Simulation summary

NbSi3C2Ge2 (space group P3m1, trigonal) was studied in PET-MAD-S 1.6 (machine-learned potential) (remark: without LO-TO splitting), where its top optical phonon equals 741 cm⁻¹.